Calculated properties

formula & case & method & remark & 0 K bond dissociation energy [eV] \\
\hline
Mg(CF₃)Cl → MgCl + CF₃ (gas phase) & - & CCSD(T)//ωB97X-D3(BJ) & not checked against measurements & 2.83 \\
the gas-phase dissociation GaMe(SMe) → Ga(SMe) + CH3 & - & r²SCAN-D4//ωB97X-D3(BJ) & not checked against measurements & 1.21 \\
vapor-phase elimination of atomic F from C₂F₃ to give CF₂C & parent molecule: trifluorovinyl radical & CCSD(T)//ωB97X-D3(BJ) & not checked against measurements & 4.37 \\
As(SiH₃)₂ → As(SiH₃) + SiH₃ (gas phase) & - & PBE0-D3(BJ)//ωB97X-D3(BJ) & not checked against measurements & 2.66 \\
vapor-phase Al(AsH₃) splitting into one aluminum atom and AsH₃ & - & B2GP-PLYP-D3(BJ)//ωB97X-D3(BJ) & not checked against measurements & 0.24 \\
SnCl₃(OSiH₃) → SnCl₃ + SiH₃O (gas phase) & - & r²SCAN-D4//ωB97X-D3(BJ) & not checked against measurements & 3.54 \\
gas-phase dissociation TaF5(NMe3) → TaF5 + NMe3 & - & B2GP-PLYP-D3(BJ)//ωB97X-D3(BJ) & not checked against measurements & 1.55 \\
the gas-phase dissociation NbCl4(SMe) → NbCl3(SMe) + Cl & - & ωB97M-V//ωB97X-D3(BJ) & not checked against measurements & 2.80 \\
the gas-phase dissociation Al(OiPr)2 → Al(OiPr) + OiPr & - & PBE0-D3(BJ)//ωB97X-D3(BJ) & not checked against measurements & 2.73 \\
the gas-phase dissociation MoCpMe(CO) → MoCpMe + CO & - & r²SCAN-D4//ωB97X-D3(BJ) & not checked against measurements; a ground state's spin is unsure & 1.94 \\
PH₂(CF₃) → PH₂ + CF₃ (gas phase) & - & ωB97M-V//ωB97X-D3(BJ) & not checked against measurements & 3.16 \\
vapor-phase elimination of atomic Cl from WCl₃Br₂ to give WCl₂Br₂ & - & r²SCAN-D4//ωB97X-D3(BJ) & not checked against measurements & 2.86 \\
gas-phase dissociation tBuNH2 → NHtBu + H & parent molecule: tert-butylamine & PBE0-D3(BJ)//ωB97X-D3(BJ) & not checked against measurements & 4.11 \\
gas-phase dissociation CuCl(vtms) → Cu(vtms) + Cl & vtms: vinyltrimethylsilane & ωB97M-V//ωB97X-D3(BJ) & not checked against measurements & 5.16 \\
the gas-phase dissociation Hf(NMe2)(OEt) → Hf(OEt) + NMe2 & - & PBE0-D3(BJ)//ωB97X-D3(BJ) & not checked against measurements & 3.77 \\
SiH₃(OCH₂CF₃) → SiH₃ + OCH₂CF₃ (gas phase) & - & PBE0-D3(BJ)//ωB97X-D3(BJ) & not checked against measurements & 4.46 \\
gas-phase dissociation NiCl2(NHMe2) → NiCl2 + HNMe2 & - & B2GP-PLYP-D3(BJ)//ωB97X-D3(BJ) & not checked against measurements & 1.51 \\
gas-phase dissociation SnF4(NMe3) → SnF4 + NMe3 & - & B2GP-PLYP-D3(BJ)//ωB97X-D3(BJ) & not checked against measurements & 1.54 \\
vapor-phase elimination of atomic I from CFBrI to give CFBr & - & ωB97M-V//ωB97X-D3(BJ) & not checked against measurements & 1.17 \\
gas-phase dissociation ZnCl2(OMe2) → ZnCl2 + Me2O & - & B2GP-PLYP-D3(BJ)//ωB97X-D3(BJ) & not checked against measurements & 0.77 \\
gas-phase dissociation MoO(Me-amd) → Mo(Me-amd) + O & Me-amd: N,N'-dimethylacetamidinato & CCSD(T)//ωB97X-D3(BJ) & not checked against measurements; some of this molecule's thresholds have a large triples correction & 7.28 \\
gas-phase dissociation BBr3(OMe2) → BBr3 + Me2O & - & r²SCAN-D4//ωB97X-D3(BJ) & not checked against measurements & 0.49 \\
the gas-phase dissociation SiH3(hmds) → SiH2(hmds) + H & hmds: bis(trimethylsilyl)amido & B2GP-PLYP-D3(BJ)//ωB97X-D3(BJ) & not checked against measurements & 3.78 \\
the gas-phase dissociation SiMe3(OH) → SiMe3 + OH & - & PBE0-D3(BJ)//ωB97X-D3(BJ) & not checked against measurements & 5.35 \\
Al(SH)₃ → Al(SH)₂ + SH (gas phase) & - & ωB97M-V//ωB97X-D3(BJ) & not checked against measurements & 4.02 \\
the gas-phase dissociation Ir(Me-amd)(cod) → Ir(cod) + Me-amd & Me-amd: N,N'-dimethylacetamidinato, cod: 1,5-cyclooctadiene & r²SCAN-D4//ωB97X-D3(BJ) & not checked against measurements & 4.68 \\
gas-phase dissociation SiCl3(OSiMe3) → SiCl2(OSiMe3) + Cl & - & PBE0-D3(BJ)//ωB97X-D3(BJ) & not checked against measurements & 4.71 \\
the gas-phase dissociation FeMe → Fe + CH3 & - & r²SCAN-D4//ωB97X-D3(BJ) & not checked against measurements & 2.11 \\
gas-phase dissociation RhCp(CO)(CNMe) → RhCp(CNMe) + CO & CNMe: methyl isocyanide & PBE0-D3(BJ)//ωB97X-D3(BJ) & not checked against measurements; a ground state's spin is unsure & 2.50 \\
the gas-phase dissociation InMe3(C2H4) → InMe2(C2H4) + CH3 & - & B2GP-PLYP-D3(BJ)//ωB97X-D3(BJ) & not checked against measurements & 2.65 \\
the gas-phase dissociation MoBr(CO)3 → Mo(CO)3 + Br & - & r²SCAN-D4//ωB97X-D3(BJ) & not checked against measurements & 3.11 \\
gas-phase dissociation AlCl(OMe) → Al(OMe) + Cl & - & PBE0-D3(BJ)//ωB97X-D3(BJ) & not checked against measurements & 3.06 \\